compound & space group & system & method & remark & result \\
\hline
BaCuPS4 & I-4 & - & PET-OMat-S (machine-learned potential) & - & lowest optical-branch frequency at the BZ center (negative for an imaginary mode) 37.08 cm-1 \\
Ti2VIr3 & P4/mmm & - & PET-OMAD-S (machine-learned potential) & - & K0 244 GPa \\
FeNi2S4 & I4_1/amd & - & AM05 & - & density of states N(E) averaged over approximately EF ± 0.4 eV 0.576 states/eV per atom \\
Sr2CdO3 & Immm & - & mBJ & - & calculated largest energy gap near the Fermi level 3.651 eV; calculated occupied-unoccupied gap 3.651 eV \\
Na4NpO5 & I4/m & F dopant on an O site (FO) (6-fold site), 1 in 15 & DFT-r2SCAN & - & calculated occupied-unoccupied gap 0.000 eV \\
W3CoB3 & Cmcm & Nb dopant on a W site (NbW) (15-fold site), 1 in 18 & DFT-HSE06 & - & substitutional energy -0.87 eV \\
Zn2CdHgTe4 & I-42m & - & DFT-r2SCAN & - & conduction-band effective mass 0.07 mₑ \\
Pb2RuBiO6 & - & (001) surface slab, about 8 Å thick (on the ordered crystal's own axes), with Ba for the outermost Pb & DFT-HSE06 & - & ionization potential 3.34 eV \\
PtGe2 & P21/c & - & HSE12s & - & density of states N(E) averaged over approximately EF ± 0.4 eV 0.344 states/eV per atom \\
InPd4Sb3(010) & Imm2 & 5.6 Å film & r²SCAN+SOC & doubtful: it includes the strain energy of another functional's geometry & surface energy σ 1.09 J/m^2 \\
SnSiGe2 & Imm2 & - & HSE12 & - & calculated direct band gap 0.460 eV \\
Mg15Sb & P-6m2 & neutral Ar interstitial defect (Ar_i), 48-atom cell, Sb-rich & DFT-HSE06 & doubtful: it includes the strain energy of another functional's geometry & energy of formation 4.63 eV \\